First-principles data

Within PBEsol, Sn2Ge2Te5Se3 (P1) is found to have an average distance d_avg from Te to the 2 nearest atoms of 2.694 Å.
Within HSE06, BaIn2Te3Se (C2) is found to have an average distance d_avg from Te to the 2 nearest atoms of 2.806 Å and an average distance d_avg from Se to the 2 nearest atoms of 2.621 Å.